Calculated properties

Crystal & Space group & Case & Theory & Result \\
\hline
Co$_{2}$LiO$_{4}$ & Fd-3m & (100) face & RPBE & adsorption energy of atomic oxygen at the GGA-RPBE level 2.55 eV; adsorption energy of atomic chlorine at the GGA-RPBE level 0.06 eV; ΔE_O* − ΔE_Cl* (RPBE) 2.49 eV \\
MnO$_{5}$P & Pnma & - & r2SCAN+U & net magnetic moment μ 0.00 μ_B/atom \\
MoSm$_{6}$O$_{12}$ & R-3 & - & r2SCAN+rVV10 & volume per atom 14.4 A^3/atom \\
WCa$_{3}$O$_{6}$ & R-3 & - & HSE06 & calculated smallest direct band-gap energy E$_{g}$,dir 4.91 eV \\